{"compound": "HgAg2SiTe2Se2", "space_group": "C2, monoclinic", "system": "element: Ag", "method": "HSE06", "mean binding energy of silver atoms in the host's interstices [eV]": 0.02, "volumetric swelling on silver uptake [%]": 24.7, "calculated band gap after filling with silver [eV]": 2.16}